{"formula": "B₃P₂As", "sg": "Imm2, #44", "case": "Sn substituting for As (SnAs), 1 in 5", "xc": "PBEsol", "ΔE_sub [eV]": 2.27}
{"formula": "ordered ZnS₀.₅Se₀.₅", "sg": "P4̄m2, #115", "case": "Cl substituting for S (ClS), 1 in 8", "xc": "PBE", "remark": "doubtful", "ΔE_sub [eV]": 1.28}
{"formula": "niobium tungsten molybdenum sulfide (Nb₂W₂MoS₁₀)", "case": "Se substituting for S (SeS) (site 4 of 5) in a sheet, 1 in 20", "xc": "r2SCAN", "ΔE_sub [eV]": 0.40}
{"formula": "TiZrCN", "sg": "P4mm, #99", "case": "B substituting for C (BC) (next to 5 Ti and 1 Zr), 1 in 8", "xc": "PBEsol", "ΔE_sub [eV]": 0.78}
{"formula": "LuAsO4", "sg": "I41/amd", "case": "Mo substituting for As, 1 in 8", "xc": "r2SCAN", "ΔE_sub [eV]": -0.93}
{"formula": "In₆PAs₃Sb₂", "sg": "Cm, #8", "case": "Sn substituting for In (SnIn) (site 2 of 6), 1 in 12", "xc": "PBE", "remark": "doubtful: it includes the strain energy of another functional's geometry", "ΔE_sub [eV]": 0.12}
{"formula": "fluorite-type CoSi2", "sg": "Fm-3m", "case": "Ga substituting for Si, 1 in 16", "xc": "PET-OMat-S (machine-learned potential)", "ΔE_sub [eV]": 0.61}
{"formula": "barium platinum antimonide (BaPtSb)", "sg": "P6̄m2, #187", "case": "Bi substituting for Sb (BiSb), 1 in 8", "xc": "revPBE", "remark": "doubtful: it includes the strain energy of another functional's geometry", "ΔE_sub [eV]": 0.59}
{"formula": "Y3Sc4N7", "sg": "R3m", "case": "Al substituting for Y (site 3 of 3), 1 in 9", "xc": "PBE", "remark": "doubtful: it includes the strain energy of another functional's geometry", "ΔE_sub [eV]": 2.30}
{"formula": "pyrite-type PdSe₂", "case": "Au substituting for Pd (AuPd), 1 in 8", "xc": "WC", "remark": "doubtful: it includes the strain energy of another functional's geometry", "ΔE_sub [eV]": 1.16}
{"formula": "zinc-blende GaAs", "case": "Te substituting for As (TeAs), 1 in 16", "xc": "PBE", "remark": "doubtful", "ΔE_sub [eV]": 0.85}
{"formula": "ordered CdS₀.₅Se₀.₅", "sg": "Pm, #6", "case": "P substituting for Se (PSe) (site 2 of 4), 1 in 8", "xc": "PBE", "ΔE_sub [eV]": 2.09}
{"formula": "SnGe3", "sg": "P-3m1", "case": "Sb substituting for Ge (site 2 of 3), 1 in 24", "xc": "r²SCAN+D3(BJ)-ATM", "remark": "doubtful: it includes the strain energy of another functional's geometry", "ΔE_sub [eV]": 0.51}
{"formula": "anhydrite (CaSO4)", "sg": "Cmcm", "case": "Ag substituting for Ca, 1 in 8", "xc": "PET-OMat-S (machine-learned potential)", "ΔE_sub [eV]": 7.58}
{"formula": "copper cadmium gallium sulfide (CuCd₂GaS₄)", "sg": "I4̄2m, #121", "case": "Ag substituting for Cu (AgCu), 1 in 5", "xc": "r²SCAN+SOC", "remark": "doubtful: it includes the strain energy of another functional's geometry", "ΔE_sub [eV]": 0.17}
{"formula": "Ga2AlAsSb2", "sg": "P3m1", "case": "Si substituting for Sb (next to 3 Al and 1 Ga), 1 in 8", "xc": "PET-OMAD-S (machine-learned potential)", "ΔE_sub [eV]": 0.78}